formula	system	functional	remark	log10 of the association constant at 25 °C
aqueous-phase ligand substitution step [Hg(H2O)6]²⁺ + NH2OH ⇄ [Hg(NH2OH)(H2O)5]²⁺ + H2O	ligand, in any protonation state: hydroxylamine	ωB97M-V/C-PCM//B3LYP-D4 with no outer waters	the same calculation in ωB97M-V/SMD missed its lab check	6.0
reaction [Co(H2O)6]²⁺ + CH3O3S⁻ ⇌ [Co(CH3O3S)(H2O)5]⁺ + H2O in aqueous solution	ligand, in any protonation state: methanesulfonate	r2SCAN-D4/SMD//B3LYP-D4 with 12 explicit outer waters	the same calculation in ωB97M-V/SMD missed its lab check; the method's mean absolute error on like measurements is 1.9 log units	3.0
[Al(H2O)6]^3+ + C4H4O4^2- = [Al(C4H4O4)(H2O)5]^+ + H2O (aqueous)	ligand, in any protonation state: succinate	r2SCAN-D4/SMD//B3LYP-D4 with no outer waters	the same calculation in ωB97M-V/SMD missed its lab check; the method's mean absolute error on like measurements is 8.8 log units	22.9
binding of F⁻ to [ZnF2(H2O)4] in water to give [ZnF3(H2O)2]⁻ and 2 H2O	-	r2SCAN-D4/SMD//B3LYP-D4 with 12 explicit outer waters	the same calculation in ωB97M-V/SMD missed its lab check; the method's mean absolute error on like measurements is 1.9 log units	-1.4
conversion of aqueous [Pb(H2O)6]²⁺ to [Pb(H3SiO4)(H2O)3]⁺ with uptake of one H3SiO4⁻ and loss of 3 H2O	ligand, in any protonation state: silicate	r2SCAN-D4/SMD//B3LYP-D4 with 12 explicit outer waters	the same calculation in ωB97M-V/SMD missed its lab check; the method's mean absolute error on like measurements is 1.9 log units	3.9
aqueous complexation reaction [Y(H2O)8]³⁺ + HO2⁻ = [Y(HO2)(H2O)6]²⁺ + 2 H2O	ligand, in any protonation state: peroxide	PBE0-D3(BJ)/SMD//B3LYP-D4 with no outer waters	the same calculation in ωB97M-V/SMD missed its lab check; the method's mean absolute error on like measurements is 8.8 log units	14.9
formation of the neutral complex [Sr(SO4)(H2O)7] from [Sr(H2O)9]²⁺ and SO4²⁻ with release of 2 H2O in aqueous solution	ligand, in any protonation state: sulfate	r2SCAN-D4/SMD//B3LYP-D4 with 12 explicit outer waters	the same calculation in ωB97M-V/SMD missed its lab check; the method's mean absolute error on like measurements is 1.9 log units	1.4
reaction [Zn(H2O)6]²⁺ + C2H2N3⁻ ⇌ [Zn(C2H2N3)(H2O)5]⁺ + H2O in aqueous solution	ligand, in any protonation state: 1,2,3-triazole	r2SCAN-D4/SMD//B3LYP-D4 with no outer waters	the same calculation in ωB97M-V/SMD missed its lab check; the method's mean absolute error on like measurements is 8.8 log units	9.4